Computed values

PBEsol gives an interstitial C atom at the asymmetrical (3 -4 0)/(2 -11 10) boundary of a Σ75 (52.2°) bicrystal of CsCl-type RuAl (site ranked 1 of 125 from the most stable by a learned potential, 0.75 solute atoms per nm²) (remark: not checked against measurements) an impurity segregation energy measured from its most stable position in bulk RuAl (negative if trapped) of -1.50 eV.